At the HSE level, Ho2SiO4S in Pbcm (remark: 4f levels left out) shows a computed minimum direct band gap of 3.79 eV. According to HSE, Na2BaOTe in P4/mmm has a computed minimum direct band gap of 2.51 eV, a computed band gap with SOC of 2.42 eV and a computed direct band gap with SOC of 2.42 eV. According to r²SCAN, RbYTe2O8 in C2/c has a computed minimum direct band gap of 2.79 eV and a computed band gap with SOC of 2.79 eV. At the HSE level, TlCaLaBr6 in P-31c shows a computed minimum direct band gap of 4.75 eV, a computed band gap with SOC of 4.35 eV and a computed direct band gap with SOC of 4.38 eV. According to HSE, Sr2MnPaS6 in P21/c has a computed minimum direct band gap of 0.79 eV. According to HSE, RbCaZnCl5 in C2/c has a computed minimum direct band gap of 6.23 eV and a computed band gap with SOC of 6.22 eV. At the HSE level, Cr2MoO8 in Cm shows a computed minimum direct band gap of 2.76 eV. According to HSE, RaCu2S2 in I4/mmm has a computed minimum direct band gap of 1.67 eV, a computed band gap with SOC of 1.65 eV and a computed direct band gap with SOC of 1.65 eV. At the HSE level, NaBaIF2 in P4mm shows a computed minimum direct band gap of 5.53 eV, a computed band gap with SOC of 5.18 eV and a computed direct band gap with SOC of 5.18 eV. At the HSE level, CrO(PO4) in Pnma shows a computed minimum direct band gap of 3.24 eV. According to HSE, BaZr4(PO4)6 in R-3 has a computed minimum direct band gap of 6.46 eV and a computed band gap with SOC of 6.43 eV. According to HSE, LiMnCrO4 in Imma has a computed minimum direct band gap of 2.75 eV.